Relaxed structures from a DFT study of the reaction N-H* + SiH3(NiPr2) → N-SiH3* + HNiPr2 (first ligand exchange) on GaN(10-10), with one NH2 on each top Ga and one H on each top N

They can include metastable forms, forms that only their symmetry keeps from distorting, and reference structures, such as a clean host or a free molecule. Many lattices were held, and may come from another functional. Learned potentials proposed many of the starting structures, and made any amorphous part.

A slab (6 C, 48 Ga, 53 H, 61 N and 1 Si atoms), relaxed in r2SCAN+rVV10 with the first 72 atoms held:
169
Lattice="10.8451 0 0 -4.9375 9.0948 0 0 0 32.5" pbc="T T F"
H 2.153 0.94 6
H 4.947 2.454 6.001
H 7.739 3.969 6
H -0.313 5.485 6.001
H 2.476 7.002 6
H 5.27 8.517 6.001
H 4.32 0.944 6.148
H 7.113 2.458 6.148
H -0.94 3.975 6.149
H 1.854 5.49 6.149
H 4.644 7.007 6.148
H -3.407 8.523 6.148
N 1.445 0.383 6.471
N 4.237 1.899 6.471
N 7.03 3.414 6.471
N -1.023 4.93 6.472
N 1.769 6.446 6.472
N 4.561 7.962 6.471
H 8.385 1.216 7.479
H 0.332 2.733 7.479
H 3.125 4.248 7.479
H 5.918 5.764 7.479
H -2.136 7.279 7.479
H 0.656 8.796 7.479
Ga 1.394 0.711 8.309
Ga 4.186 2.227 8.309
Ga 6.978 3.742 8.309
Ga -1.074 5.258 8.31
Ga 1.718 6.775 8.31
Ga 4.51 8.29 8.309
N 8.537 0.934 8.448
N 0.484 2.45 8.448
N 3.276 3.966 8.448
N 6.068 5.481 8.448
N -1.985 6.997 8.448
N 0.807 8.513 8.448
Ga 6.809 0.778 9.312
N 3.084 0.95 9.274
Ga -1.244 2.294 9.312
N 5.876 2.466 9.274
Ga 1.548 3.81 9.312
N 8.668 3.982 9.274
Ga 4.341 5.326 9.312
N 0.615 5.498 9.275
Ga -3.712 6.842 9.312
N 3.407 7.013 9.274
Ga -0.92 8.357 9.312
N 6.199 8.529 9.274
N 7.122 0.198 11.128
Ga 2.79 1.514 11.105
N -0.93 1.714 11.127
Ga 5.582 3.03 11.106
N 1.862 3.23 11.127
Ga 8.374 4.546 11.106
N 4.654 4.746 11.127
Ga 0.321 6.062 11.106
N -3.399 6.261 11.127
Ga 3.113 7.577 11.106
N -0.607 7.777 11.128
Ga 5.905 9.093 11.105
Ga 5.421 0.001 12.048
N 1.697 0.198 12.031
Ga 8.213 1.517 12.047
N 4.49 1.714 12.031
Ga 0.16 3.033 12.048
N 7.282 3.229 12.032
Ga 2.952 4.549 12.048
N -0.771 4.745 12.031
Ga 5.744 6.064 12.048
N 2.021 6.261 12.031
Ga -2.309 7.58 12.048
N 4.813 7.777 12.031
Ga 1.395 0.758 13.867
N 8.516 0.956 13.881
Ga 4.186 2.277 13.868
N 0.463 2.471 13.88
Ga 6.979 3.789 13.868
N 3.255 3.988 13.881
Ga -1.074 5.306 13.867
N 6.048 5.503 13.881
Ga 1.717 6.824 13.867
N -2.007 7.019 13.881
Ga 4.512 8.338 13.867
N 0.785 8.536 13.881
Ga 6.816 0.757 14.808
N 3.095 0.958 14.796
Ga 9.608 2.274 14.807
N 5.887 2.474 14.798
Ga 1.554 3.787 14.807
N -2.166 3.989 14.796
Ga 4.35 5.303 14.808
N 0.627 5.504 14.791
Ga 7.139 6.82 14.81
N 3.42 7.02 14.791
Ga -0.915 8.337 14.809
N -4.633 8.537 14.796
Ga -0.008 0.02 16.618
N 7.11 0.201 16.64
Ga 2.782 1.533 16.619
N 9.907 1.716 16.639
Ga 5.577 3.049 16.623
N 1.851 3.228 16.64
Ga -2.478 4.567 16.62
N 4.644 4.743 16.642
Ga 0.311 6.086 16.611
N 7.433 6.261 16.642
Ga 3.106 7.602 16.61
N -0.62 7.78 16.641
N 1.715 0.177 17.508
N 4.507 1.688 17.505
N 7.302 3.209 17.508
N -0.751 4.727 17.5
N 2.038 6.244 17.488
N 4.83 7.757 17.498
Ga 8.221 1.481 17.603
Ga 0.164 3.001 17.608
Ga 2.954 4.52 17.597
Ga 5.748 6.03 17.609
Ga -2.303 7.542 17.609
Ga 0.493 9.054 17.619
H 1.54 0.548 18.449
H 4.327 2.053 18.447
H 7.121 3.577 18.449
H -0.936 5.11 18.436
H 1.858 6.622 18.426
H 4.646 8.132 18.436
N 8.549 0.807 19.34
N -1.987 6.855 19.342
N 0.815 8.336 19.339
N 0.472 2.353 19.36
N 3.225 3.908 19.369
N 6.054 5.391 19.363
H 7.813 0.148 19.597
H -0.22 1.641 19.595
H 2.486 3.245 19.608
H 5.335 4.715 19.62
H -2.725 6.2 19.602
H 0.101 7.64 19.555
H 8.547 1.525 20.059
H 0.401 3.065 20.081
H 3.172 4.654 20.059
H 6.022 6.117 20.074
H -1.95 7.557 20.075
H 0.799 8.994 20.116
H 5.698 2.358 20.241
H 3.468 1.555 20.919
Si 4.747 2.158 21.363
H 2.529 8.389 21.717
H 7.339 1.784 21.862
H 4.468 3.485 21.987
H -1.688 8.547 22.016
H -0.227 7.548 22.123
N 5.513 1.016 22.41
C 2.749 8.926 22.643
C 6.948 1.169 22.685
C -0.925 8.161 22.699
H 3.83 9.086 22.7
C 4.74 0.222 23.382
H -1.428 7.526 23.434
H 2.996 1.509 23.546
H 2.467 8.287 23.485
C 7.235 1.92 23.987
H 6.746 2.898 23.988
H 8.311 2.072 24.117
H 0.524 8.883 24.083
C 3.767 1.076 24.194
H 4.286 1.896 24.695
H 6.876 1.357 24.854
H 3.257 0.472 24.95

A slab (48 Ga, 38 H, 60 N and 1 Si atoms), relaxed in r2SCAN+rVV10 with the first 72 atoms held:
147
Lattice="10.8451 0 0 -4.9375 9.0948 0 0 0 32.5" pbc="T T F"
H 2.153 0.94 6
H 4.947 2.454 6.001
H 7.739 3.969 6
H -0.313 5.485 6.001
H 2.476 7.003 6
H 5.271 8.517 6.001
H 4.32 0.944 6.148
H 7.113 2.458 6.148
H -0.94 3.975 6.149
H 1.854 5.49 6.149
H 4.644 7.007 6.148
H -3.407 8.523 6.148
N 1.445 0.383 6.471
N 4.237 1.899 6.471
N 7.03 3.414 6.471
N -1.023 4.93 6.472
N 1.769 6.446 6.472
N 4.561 7.962 6.471
H 8.385 1.216 7.479
H 0.332 2.733 7.479
H 3.125 4.248 7.479
H 5.918 5.764 7.479
H -2.135 7.279 7.479
H 0.656 8.796 7.479
Ga 1.394 0.711 8.309
Ga 4.186 2.227 8.309
Ga 6.979 3.743 8.309
Ga -1.074 5.258 8.309
Ga 1.718 6.775 8.31
Ga 4.51 8.29 8.309
N 8.537 0.934 8.448
N 0.484 2.45 8.448
N 3.276 3.966 8.448
N 6.068 5.481 8.448
N -1.985 6.997 8.448
N 0.807 8.513 8.448
Ga 6.809 0.778 9.312
N 3.084 0.95 9.274
Ga -1.244 2.294 9.312
N 5.876 2.466 9.274
Ga 1.548 3.81 9.312
N 8.668 3.982 9.274
Ga 4.341 5.326 9.312
N 0.615 5.498 9.275
Ga -3.712 6.841 9.312
N 3.407 7.013 9.274
Ga -0.92 8.357 9.312
N 6.199 8.529 9.274
N 7.122 0.198 11.128
Ga 2.79 1.514 11.105
N -0.93 1.714 11.127
Ga 5.582 3.03 11.106
N 1.862 3.23 11.127
Ga 8.374 4.546 11.106
N 4.654 4.745 11.127
Ga 0.321 6.062 11.106
N -3.399 6.261 11.127
Ga 3.113 7.577 11.106
N -0.607 7.777 11.128
Ga 5.905 9.093 11.105
Ga 5.421 0.001 12.048
N 1.697 0.198 12.031
Ga 8.213 1.517 12.048
N 4.489 1.714 12.031
Ga 0.16 3.033 12.048
N 7.282 3.229 12.032
Ga 2.952 4.549 12.048
N -0.771 4.745 12.032
Ga 5.745 6.064 12.048
N 2.021 6.261 12.031
Ga -2.309 7.58 12.048
N 4.813 7.777 12.031
Ga 1.396 0.758 13.867
N 8.517 0.956 13.881
Ga 4.185 2.276 13.867
N 0.463 2.47 13.881
Ga 6.98 3.79 13.867
N 3.253 3.987 13.879
Ga -1.072 5.306 13.867
N 6.048 5.503 13.88
Ga 1.717 6.823 13.867
N -2.006 7.018 13.88
Ga 4.51 8.338 13.867
N 0.784 8.534 13.88
Ga 6.815 0.756 14.803
N 3.096 0.957 14.795
Ga 9.609 2.272 14.81
N 5.887 2.472 14.791
Ga 1.554 3.788 14.807
N -2.163 3.988 14.793
Ga 4.347 5.303 14.804
N 0.627 5.505 14.796
Ga 7.139 6.821 14.807
N 3.419 7.02 14.793
Ga -0.915 8.334 14.81
N -4.635 8.537 14.796
Ga -0.005 0.018 16.619
N 7.109 0.197 16.636
Ga 2.784 1.535 16.617
N 9.902 1.711 16.647
Ga 5.57 3.052 16.612
N 1.849 3.228 16.638
Ga -2.475 4.569 16.614
N 4.638 4.745 16.635
Ga 0.312 6.081 16.62
N 7.436 6.263 16.638
Ga 3.103 7.598 16.613
N -0.619 7.776 16.642
N 1.718 0.175 17.503
N 4.509 1.691 17.502
N 7.294 3.217 17.487
N -0.752 4.72 17.506
N 2.04 6.239 17.502
N 4.83 7.755 17.501
Ga 8.206 1.492 17.59
Ga 0.168 2.995 17.612
Ga 2.956 4.51 17.608
Ga 5.751 6.021 17.602
Ga -2.303 7.542 17.613
Ga 0.488 9.058 17.612
H 1.54 0.559 18.439
H 4.33 2.072 18.44
H 7.121 3.595 18.428
H -0.936 5.095 18.446
H 1.858 6.616 18.44
H 4.657 8.1 18.449
N 0.509 2.296 19.338
N 3.278 3.834 19.342
N 6.061 5.364 19.341
N -1.979 6.873 19.349
N 0.822 8.39 19.349
N 8.39 0.92 19.388
H 7.849 0.061 19.51
H -0.216 1.62 19.577
H 2.568 3.147 19.594
H 5.354 4.678 19.606
H -2.681 6.178 19.602
H 0.11 7.706 19.605
H 5.749 0.007 20.075
H 0.487 2.992 20.079
H 3.276 4.532 20.08
H 6.08 6.064 20.075
H -1.995 7.575 20.083
H 8.513 3.365 20.314
Si 8.198 1.972 20.733
H 6.807 1.969 21.28
H 9.103 1.628 21.864

A slab (48 Ga, 38 H, 60 N and 1 Si atoms), relaxed in r2SCAN+rVV10 with the first 72 atoms held:
147
Lattice="10.8451 0 0 -4.9375 9.0948 0 0 0 32.5" pbc="T T F"
H 2.153 0.94 6
H 4.947 2.454 6.001
H 7.739 3.969 6
H -0.313 5.485 6.001
H 2.476 7.003 6
H 5.271 8.517 6.001
H 4.32 0.944 6.148
H 7.113 2.458 6.148
H -0.94 3.975 6.149
H 1.854 5.49 6.149
H 4.644 7.007 6.148
H -3.407 8.523 6.148
N 1.445 0.383 6.471
N 4.237 1.899 6.471
N 7.03 3.414 6.471
N -1.023 4.93 6.472
N 1.769 6.446 6.472
N 4.561 7.962 6.471
H 8.385 1.216 7.479
H 0.332 2.733 7.479
H 3.125 4.248 7.479
H 5.918 5.764 7.479
H -2.135 7.279 7.479
H 0.656 8.796 7.479
Ga 1.394 0.711 8.309
Ga 4.186 2.227 8.309
Ga 6.979 3.743 8.309
Ga -1.074 5.258 8.309
Ga 1.718 6.775 8.31
Ga 4.51 8.29 8.309
N 8.537 0.934 8.448
N 0.484 2.45 8.448
N 3.276 3.966 8.448
N 6.068 5.481 8.448
N -1.985 6.997 8.448
N 0.807 8.513 8.448
Ga 6.809 0.778 9.312
N 3.084 0.95 9.274
Ga -1.244 2.294 9.312
N 5.876 2.466 9.274
Ga 1.548 3.81 9.312
N 8.668 3.982 9.274
Ga 4.341 5.326 9.312
N 0.615 5.498 9.275
Ga -3.712 6.841 9.312
N 3.407 7.013 9.274
Ga -0.92 8.357 9.312
N 6.199 8.529 9.274
N 7.122 0.198 11.128
Ga 2.79 1.514 11.105
N -0.93 1.714 11.127
Ga 5.582 3.03 11.106
N 1.862 3.23 11.127
Ga 8.374 4.546 11.106
N 4.654 4.745 11.127
Ga 0.321 6.062 11.106
N -3.399 6.261 11.127
Ga 3.113 7.577 11.106
N -0.607 7.777 11.128
Ga 5.905 9.093 11.105
Ga 5.421 0.001 12.048
N 1.697 0.198 12.031
Ga 8.213 1.517 12.048
N 4.489 1.714 12.031
Ga 0.16 3.033 12.048
N 7.282 3.229 12.032
Ga 2.952 4.549 12.048
N -0.771 4.745 12.032
Ga 5.745 6.064 12.048
N 2.021 6.261 12.031
Ga -2.309 7.58 12.048
N 4.813 7.777 12.031
Ga 1.395 0.761 13.867
N 8.516 0.957 13.885
Ga 4.184 2.276 13.866
N 0.459 2.471 13.885
Ga 6.98 3.788 13.866
N 3.252 3.986 13.877
Ga -1.073 5.306 13.866
N 6.047 5.503 13.878
Ga 1.714 6.825 13.866
N -2.006 7.019 13.877
Ga 4.509 8.339 13.867
N 0.786 8.538 13.884
Ga 6.818 0.757 14.815
N 3.094 0.959 14.795
Ga 9.607 2.27 14.82
N 5.886 2.47 14.789
Ga 1.553 3.789 14.807
N -2.163 3.986 14.791
Ga 4.344 5.305 14.798
N 0.626 5.506 14.793
Ga 7.138 6.824 14.801
N 3.416 7.022 14.79
Ga -0.918 8.337 14.808
N -4.636 8.54 14.795
Ga -0.004 0.023 16.618
Ga 2.781 1.538 16.618
Ga 5.565 3.052 16.606
N 1.848 3.232 16.639
Ga -2.477 4.572 16.607
N 4.633 4.743 16.627
Ga 0.311 6.087 16.615
N 7.437 6.265 16.628
Ga 3.1 7.594 16.612
N -0.625 7.778 16.636
N 7.115 0.198 16.657
N 9.895 1.711 16.665
N 1.715 0.181 17.505
N 4.508 1.692 17.499
N 7.288 3.223 17.481
N -0.757 4.728 17.499
N 2.036 6.241 17.5
N 4.837 7.748 17.477
Ga 8.194 1.495 17.617
Ga 0.168 3.005 17.616
Ga 2.952 4.518 17.608
Ga 5.755 6.012 17.583
Ga -2.308 7.546 17.609
Ga 0.482 9.053 17.618
H 1.529 0.564 18.441
H 4.342 2.064 18.441
H 7.097 3.602 18.417
H -0.938 5.105 18.437
H 1.841 6.638 18.43
H 4.659 8.02 18.445
N 6.062 5.36 19.331
N 0.775 8.336 19.326
N 0.517 2.364 19.359
N 3.301 3.878 19.353
N -2.016 6.876 19.35
N 8.328 1.228 19.49
H 2.642 3.146 19.608
H 5.329 4.694 19.583
H -2.729 6.185 19.585
H 0.016 7.722 19.614
H -0.292 1.837 19.685
H 8.269 2.147 19.923
H 0.651 3.105 20.041
H 3.729 7.77 20.046
H 3.227 4.591 20.074
H 6.055 6.076 20.052
H -2.051 7.58 20.081
H 0.916 9.021 20.06
Si 8.545 0.016 20.677
H 9.805 0.229 21.454
H 2.518 9.047 21.688

A slab (48 Ga, 38 H, 60 N and 1 Si atoms), relaxed in r2SCAN+rVV10 with the first 72 atoms held:
147
Lattice="10.8451 0 0 -4.9375 9.0948 0 0 0 32.5" pbc="T T F"
H 2.153 0.94 6
H 4.947 2.454 6.001
H 7.739 3.969 6
H -0.313 5.485 6.001
H 2.476 7.003 6
H 5.271 8.517 6.001
H 4.32 0.944 6.148
H 7.113 2.458 6.148
H -0.94 3.975 6.149
H 1.854 5.49 6.149
H 4.644 7.007 6.148
H -3.407 8.523 6.148
N 1.445 0.383 6.471
N 4.237 1.899 6.471
N 7.03 3.414 6.471
N -1.023 4.93 6.472
N 1.769 6.446 6.472
N 4.561 7.962 6.471
H 8.385 1.216 7.479
H 0.332 2.733 7.479
H 3.125 4.248 7.479
H 5.918 5.764 7.479
H -2.135 7.279 7.479
H 0.656 8.796 7.479
Ga 1.394 0.711 8.309
Ga 4.186 2.227 8.309
Ga 6.979 3.743 8.309
Ga -1.074 5.258 8.309
Ga 1.718 6.775 8.31
Ga 4.51 8.29 8.309
N 8.537 0.934 8.448
N 0.484 2.45 8.448
N 3.276 3.966 8.448
N 6.068 5.481 8.448
N -1.985 6.997 8.448
N 0.807 8.513 8.448
Ga 6.809 0.778 9.312
N 3.084 0.95 9.274
Ga -1.244 2.294 9.312
N 5.876 2.466 9.274
Ga 1.548 3.81 9.312
N 8.668 3.982 9.274
Ga 4.341 5.326 9.312
N 0.615 5.498 9.275
Ga -3.712 6.841 9.312
N 3.407 7.013 9.274
Ga -0.92 8.357 9.312
N 6.199 8.529 9.274
N 7.122 0.198 11.128
Ga 2.79 1.514 11.105
N -0.93 1.714 11.127
Ga 5.582 3.03 11.106
N 1.862 3.23 11.127
Ga 8.374 4.546 11.106
N 4.654 4.745 11.127
Ga 0.321 6.062 11.106
N -3.399 6.261 11.127
Ga 3.113 7.577 11.106
N -0.607 7.777 11.128
Ga 5.905 9.093 11.105
Ga 5.421 0.001 12.048
N 1.697 0.198 12.031
Ga 8.213 1.517 12.048
N 4.489 1.714 12.031
Ga 0.16 3.033 12.048
N 7.282 3.229 12.032
Ga 2.952 4.549 12.048
N -0.771 4.745 12.032
Ga 5.745 6.064 12.048
N 2.021 6.261 12.031
Ga -2.309 7.58 12.048
N 4.813 7.777 12.031
Ga 1.396 0.758 13.867
N 8.516 0.956 13.88
Ga 4.185 2.277 13.866
N 0.464 2.471 13.882
Ga 6.979 3.79 13.868
N 3.254 3.989 13.882
Ga -1.072 5.306 13.866
N 6.046 5.502 13.881
Ga 1.717 6.823 13.869
N -2.005 7.019 13.879
Ga 4.509 8.338 13.865
N 0.787 8.535 13.879
Ga 6.815 0.757 14.804
N 3.097 0.957 14.792
Ga 9.608 2.274 14.808
N 5.885 2.473 14.795
Ga 1.554 3.789 14.811
N -2.164 3.989 14.789
Ga 4.348 5.303 14.809
N 0.626 5.504 14.794
Ga 7.14 6.821 14.805
N 3.421 7.02 14.794
Ga -0.913 8.335 14.808
N 6.209 8.535 14.79
Ga -0.01 0.02 16.609
N 7.111 0.203 16.637
Ga 2.79 1.537 16.614
N 9.901 1.713 16.642
Ga 5.57 3.047 16.617
N 1.861 3.231 16.643
Ga -2.468 4.57 16.611
N 4.643 4.744 16.647
Ga 0.306 6.077 16.62
N 7.438 6.261 16.633
Ga 3.1 7.603 16.612
N -0.615 7.778 16.637
N 1.72 0.167 17.479
N 4.508 1.691 17.512
N 7.296 3.219 17.483
N -0.748 4.705 17.5
N 2.032 6.249 17.486
N 4.832 7.755 17.504
Ga 8.213 1.493 17.589
Ga 0.186 2.982 17.618
Ga 2.955 4.527 17.607
Ga 5.757 6.025 17.602
Ga -2.295 7.537 17.606
Ga 0.492 9.055 17.618
H 1.509 0.516 18.418
H 4.295 2.064 18.447
H 7.153 3.587 18.429
H -0.92 5.059 18.45
H 1.859 6.61 18.432
H 4.661 8.104 18.451
N -1.963 6.896 19.345
N 8.403 0.972 19.401
N 0.449 2.433 19.389
N 3.207 3.935 19.385
N 6.124 5.428 19.355
N 0.841 8.39 19.35
H 7.893 0.096 19.536
H 5.599 4.61 19.648
H -2.679 6.223 19.62
H 0.139 7.697 19.612
H -0.189 1.707 19.702
H 1.386 2.21 19.7
H 2.307 3.859 19.856
H 3.718 4.627 19.927
H 5.763 0.008 20.075
H 6.018 6.118 20.092
H -1.935 7.606 20.07
H 8.535 3.428 20.283
Si 8.088 2.071 20.688
H 6.628 2.18 21.015
H 8.781 1.688 21.947

A slab (48 Ga, 38 H, 60 N and 1 Si atoms), relaxed in r2SCAN+rVV10 with the first 72 atoms held:
147
Lattice="10.8451 0 0 -4.9375 9.0948 0 0 0 32.5" pbc="T T F"
H 2.153 0.94 6
H 4.947 2.454 6.001
H 7.739 3.969 6
H -0.313 5.485 6.001
H 2.476 7.002 6
H 5.27 8.517 6.001
H 4.32 0.944 6.148
H 7.113 2.458 6.148
H -0.94 3.975 6.149
H 1.854 5.49 6.149
H 4.644 7.007 6.148
H -3.407 8.523 6.148
N 1.445 0.383 6.471
N 4.237 1.899 6.471
N 7.03 3.414 6.471
N -1.023 4.93 6.472
N 1.769 6.446 6.472
N 4.561 7.962 6.471
H 8.385 1.216 7.479
H 0.332 2.733 7.479
H 3.125 4.248 7.479
H 5.918 5.764 7.479
H -2.136 7.279 7.479
H 0.656 8.796 7.479
Ga 1.394 0.711 8.309
Ga 4.186 2.227 8.309
Ga 6.978 3.742 8.309
Ga -1.074 5.258 8.31
Ga 1.718 6.775 8.31
Ga 4.51 8.29 8.309
N 8.537 0.934 8.448
N 0.484 2.45 8.448
N 3.276 3.966 8.448
N 6.068 5.481 8.448
N -1.985 6.997 8.448
N 0.807 8.513 8.448
Ga 6.809 0.778 9.312
N 3.084 0.95 9.274
Ga -1.244 2.294 9.312
N 5.876 2.466 9.274
Ga 1.548 3.81 9.312
N 8.668 3.982 9.274
Ga 4.341 5.326 9.312
N 0.615 5.498 9.275
Ga -3.712 6.842 9.312
N 3.407 7.013 9.274
Ga -0.92 8.357 9.312
N 6.199 8.529 9.274
N 7.122 0.198 11.128
Ga 2.79 1.514 11.105
N -0.93 1.714 11.127
Ga 5.582 3.03 11.106
N 1.862 3.23 11.127
Ga 8.374 4.546 11.106
N 4.654 4.746 11.127
Ga 0.321 6.062 11.106
N -3.399 6.261 11.127
Ga 3.113 7.577 11.106
N -0.607 7.777 11.128
Ga 5.905 9.093 11.105
Ga 5.421 0.001 12.048
N 1.697 0.198 12.031
Ga 8.213 1.517 12.047
N 4.49 1.714 12.031
Ga 0.16 3.033 12.048
N 7.282 3.229 12.032
Ga 2.952 4.549 12.048
N -0.771 4.745 12.031
Ga 5.744 6.064 12.048
N 2.021 6.261 12.031
Ga -2.309 7.58 12.048
N 4.813 7.777 12.031
Ga 1.396 0.758 13.868
N 8.516 0.956 13.881
Ga 4.186 2.276 13.867
N 0.463 2.47 13.882
Ga 6.981 3.79 13.868
N 3.254 3.987 13.879
Ga -1.072 5.306 13.868
N 6.048 5.503 13.88
Ga 1.716 6.823 13.868
N -2.006 7.018 13.881
Ga 4.51 8.338 13.867
N 0.784 8.534 13.881
Ga 6.814 0.756 14.804
N 3.096 0.957 14.796
Ga 9.609 2.272 14.81
N 5.887 2.472 14.793
Ga 1.555 3.788 14.808
N -2.163 3.988 14.795
Ga 4.347 5.303 14.805
N 0.627 5.505 14.797
Ga 7.139 6.821 14.808
N 3.419 7.02 14.793
Ga -0.915 8.334 14.812
N -4.635 8.536 14.796
Ga -0.006 0.017 16.619
N 7.109 0.196 16.637
Ga 2.783 1.534 16.619
N 9.902 1.711 16.647
Ga 5.57 3.051 16.613
N 1.85 3.228 16.639
Ga -2.475 4.569 16.617
N 4.638 4.745 16.637
Ga 0.313 6.081 16.621
N 7.436 6.263 16.64
Ga 3.104 7.598 16.614
N -0.618 7.775 16.643
N 1.717 0.175 17.504
N 4.51 1.69 17.505
N 7.295 3.216 17.489
N -0.751 4.72 17.508
N 2.04 6.239 17.502
N 4.831 7.755 17.502
Ga 8.207 1.491 17.59
Ga 0.168 2.995 17.613
Ga 2.956 4.51 17.611
Ga 5.751 6.021 17.605
Ga -2.304 7.542 17.613
Ga 0.489 9.056 17.614
H 1.54 0.558 18.44
H 4.33 2.07 18.443
H 7.122 3.592 18.43
H -0.935 5.094 18.447
H 1.857 6.617 18.44
H 4.656 8.102 18.449
N 0.509 2.298 19.339
N 3.274 3.841 19.348
N 6.06 5.363 19.344
N 0.825 8.382 19.349
N 8.392 0.916 19.386
N -1.979 6.875 19.351
H 7.85 0.058 19.51
H -0.21 1.615 19.577
H 2.565 3.151 19.597
H 5.351 4.679 19.608
H -2.678 6.176 19.602
H 0.106 7.703 19.604
H 0.479 2.993 20.081
H 3.259 4.544 20.081
H 6.077 6.064 20.078
H -2.002 7.578 20.084
H 0.818 9.091 20.077
H 8.499 3.366 20.305
Si 8.215 1.969 20.732
H 6.838 1.942 21.312
H 9.152 1.644 21.844

A slab (48 Ga, 38 H, 60 N and 1 Si atoms), relaxed in r2SCAN+rVV10 with the first 72 atoms held:
147
Lattice="10.8451 0 0 -4.9375 9.0948 0 0 0 32.5" pbc="T T F"
H 2.153 0.94 6
H 4.947 2.454 6.001
H 7.739 3.969 6
H -0.313 5.485 6.001
H 2.476 7.003 6
H 5.271 8.517 6.001
H 4.32 0.944 6.148
H 7.113 2.458 6.148
H -0.94 3.975 6.149
H 1.854 5.49 6.149
H 4.644 7.007 6.148
H -3.407 8.523 6.148
N 1.445 0.383 6.471
N 4.237 1.899 6.471
N 7.03 3.414 6.471
N -1.023 4.93 6.472
N 1.769 6.446 6.472
N 4.561 7.962 6.471
H 8.385 1.216 7.479
H 0.332 2.733 7.479
H 3.125 4.248 7.479
H 5.918 5.764 7.479
H -2.135 7.279 7.479
H 0.656 8.796 7.479
Ga 1.394 0.711 8.309
Ga 4.186 2.227 8.309
Ga 6.979 3.743 8.309
Ga -1.074 5.258 8.309
Ga 1.718 6.775 8.31
Ga 4.51 8.29 8.309
N 8.537 0.934 8.448
N 0.484 2.45 8.448
N 3.276 3.966 8.448
N 6.068 5.481 8.448
N -1.985 6.997 8.448
N 0.807 8.513 8.448
Ga 6.809 0.778 9.312
N 3.084 0.95 9.274
Ga -1.244 2.294 9.312
N 5.876 2.466 9.274
Ga 1.548 3.81 9.312
N 8.668 3.982 9.274
Ga 4.341 5.326 9.312
N 0.615 5.498 9.275
Ga -3.712 6.841 9.312
N 3.407 7.013 9.274
Ga -0.92 8.357 9.312
N 6.199 8.529 9.274
N 7.122 0.198 11.128
Ga 2.79 1.514 11.105
N -0.93 1.714 11.127
Ga 5.582 3.03 11.106
N 1.862 3.23 11.127
Ga 8.374 4.546 11.106
N 4.654 4.745 11.127
Ga 0.321 6.062 11.106
N -3.399 6.261 11.127
Ga 3.113 7.577 11.106
N -0.607 7.777 11.128
Ga 5.905 9.093 11.105
Ga 5.421 0.001 12.048
N 1.697 0.198 12.031
Ga 8.213 1.517 12.048
N 4.489 1.714 12.031
Ga 0.16 3.033 12.048
N 7.282 3.229 12.032
Ga 2.952 4.549 12.048
N -0.771 4.745 12.032
Ga 5.745 6.064 12.048
N 2.021 6.261 12.031
Ga -2.309 7.58 12.048
N 4.813 7.777 12.031
Ga 1.395 0.761 13.867
N 8.516 0.957 13.885
Ga 4.185 2.275 13.866
N 0.459 2.471 13.885
Ga 6.98 3.788 13.867
N 3.252 3.986 13.878
Ga -1.073 5.305 13.867
N 6.047 5.502 13.879
Ga 1.714 6.825 13.867
N -2.006 7.019 13.878
Ga 4.509 8.339 13.868
N 0.786 8.538 13.885
Ga 6.818 0.756 14.817
N 3.094 0.959 14.796
Ga 9.607 2.27 14.82
N 5.887 2.47 14.789
Ga 1.553 3.789 14.809
N -2.163 3.986 14.792
Ga 4.344 5.305 14.799
N 0.626 5.506 14.795
Ga 7.138 6.824 14.801
N 3.416 7.022 14.792
Ga -0.917 8.336 14.809
N -4.636 8.54 14.796
Ga -0.003 0.023 16.62
Ga 2.781 1.537 16.619
Ga 5.565 3.051 16.605
N 1.848 3.231 16.641
Ga -2.476 4.571 16.609
N 4.633 4.742 16.627
Ga 0.311 6.086 16.618
N 7.438 6.264 16.628
Ga 3.1 7.593 16.616
N -0.624 7.777 16.638
N 7.114 0.197 16.659
N 9.896 1.711 16.666
N 1.716 0.179 17.508
N 4.508 1.693 17.497
N 7.289 3.221 17.482
N -0.757 4.728 17.501
N 2.037 6.239 17.505
N 4.839 7.747 17.478
Ga 8.195 1.494 17.617
Ga 0.169 3.006 17.618
Ga 2.955 4.515 17.61
Ga 5.756 6.011 17.581
Ga -2.307 7.544 17.61
Ga 0.481 9.054 17.619
H 1.53 0.563 18.443
H 4.342 2.066 18.439
H 7.097 3.601 18.418
H -0.939 5.107 18.438
H 1.842 6.632 18.437
H 4.662 8.016 18.447
N 6.063 5.359 19.33
N -2.015 6.864 19.347
N 0.767 8.353 19.333
N 0.516 2.362 19.361
N 3.307 3.863 19.35
N 8.328 1.218 19.488
H 2.638 3.139 19.607
H 5.336 4.687 19.581
H -2.732 6.175 19.577
H 0.011 7.737 19.627
H -0.291 1.831 19.684
H 8.269 2.134 19.929
H 0.645 3.102 20.046
H 3.668 7.748 20.023
H 3.254 4.57 20.078
H 6.051 6.073 20.053
H -2.046 7.563 20.084
H 0.902 9.048 20.059
Si 3.605 9.088 20.662
H 9.831 0.158 21.404
H 2.541 9.062 21.701
